DFT results

## otherwise hydrogen-terminated Si(110) surface, band of the bend of SiH bonded to three Si (4 modes per cell) at the reacting site after the step AsH3(g) → AsH2* + H* (at two bonded surface atoms (bare Ge and bare Ge)), supercell cross-section 1.3 nm²
r2SCAN+rVV10 results
remark: the product may have lower forms
harmonic wavenumber of the band's lowest mode: 610 cm-1
harmonic wavenumber of the band's highest mode: 660 cm-1

## low-cristobalite SiO₂(101) (single-silanol coverage: 4.9 nm⁻²), band of the Si-O stretch of OH bonded to Si (mixed with the motion of the slab's own bonds; 3 modes per cell) at the reacting site before the step Hf-O-H* + ZnEt2 → Hf-O-ZnEt* + C2H6 (earlier: HfCl4 binds at O-H and loses Cl as HCl, then H2O replaces the grafted group's Cl with OH, releasing HCl (three times)), supercell cross-section 1.6 nm²
r2SCAN+rVV10 results
remark: such values missed their lab check in r2SCAN+rVV10
harmonic wavenumber of the band's lowest mode: 934 cm-1
harmonic wavenumber of the band's highest mode: 961 cm-1

## β-Si₃N₄(0001) (NH₂: 6.0 nm⁻², NH: 6.0 nm⁻²), band of the scissor of NH2 bonded to Hf and Si (mixed with the scissor of NH2 bonded to Hf; 4 modes per cell) at the reacting site before the step N-HfCl2(NH2)* + NH3 → N-HfCl(NH2)2* + HCl (earlier: HfCl4 binds at N-H and loses Cl as HCl, then NH3 replaces the grafted group's Cl with NH2, releasing HCl), supercell cross-section 1.5 nm²
r2SCAN+rVV10 results
remark: such values missed their lab check in r2SCAN+rVV10
harmonic wavenumber of the band's lowest mode: 1527 cm-1
harmonic wavenumber of the band's highest mode: 1574 cm-1
harmonic wavenumber (as seen by a field normal to the surface): 1547 cm-1
harmonic wavenumber (as seen by a field parallel to the surface): 1563 cm-1